DFT results

| compound | space group | system | theory | remark | result |
|---|---|---|---|---|---|
| Si(110) with a full monolayer of H, one bound to each top Si atom | - | C atom (in C2H5O2; bonded to 3 H and C) of reacted acetic acid (turned into C2H5O2 (with H from the slab, on Si)), areal coverage of 0.80 per square nanometer | r2SCAN+rVV10 | other products may be lower | C–H bond length 1.09 Å; C-C bond distance 1.51 Å; vertical offset Δz from the highest non-H atom of the pre-adsorption surface 3.5 Å |
| the aqueous cleavage of the Si-Ge bond of SiH2(GeH3)-GeH3 (a cluster model of SiGe) by HF with H3O⁺ | - | 3 further explicit waters, etchant at 1 mol/L, its parts already together, direct path with no adduct | ωB97M-V/C-PCM//B3LYP-D4 | this method missed its lab check; the change with temperature is unreliable; ωB97M-V's barriers for Ge and SiGe are far above those from measured etch rates | log10 k (Eyring, per bond, k in s⁻¹, 80 °C, 1 M preassociated etchant) -11.9 |
| GaSb | - | interstitial Ru atom | r2SCAN+rVV10 with HSE06 band edges | an unsure finite-size correction; a lower state may be missing; the guest may have taken a host atom's site; such peaks were too low in GaN | PL band maximum ħω_max for radiative capture of a CBM electron in charge state +1 0.49 eV |
| Ni3Si | Pm-3m | B trapped at a vacancy of Si, B next to 12 Ni, including the vacancy's formation, B taken from α-rhombohedral B, removed Si referred to the pure element | r²SCAN | not checked against measurements | dissolution energy neglecting zero-point vibrations 2.44 eV |